ZrNbCo₄ (space group No. 216), neutral Nb-site vacancy (VNb), pure-element reservoirs, 24-atom supercell by HSE06 (remark: doubtful: it includes the strain energy of another functional's geometry) → defect formation enthalpy ΔH_f -0.24 eV
VCr2 (space group I4/mmm), (001) surface, 12.9 Å film by r2SCAN (remark: doubtful) → workfunction 3.70 eV
MgPt₉Al₂ (space group No. 123), neutral Pt-site vacancy (VPt) (site 1 of 4), 48-atom host supercell by HSE06 → D(E) averaged from about 0.4 eV below to about 0.4 eV above E_F 0.522 states/eV per atom
KCd₂F₅ (space group No. 71), (100) facet, 7.0 Å thin film by PBEsol → valence band maximum below the vacuum level 7.07 eV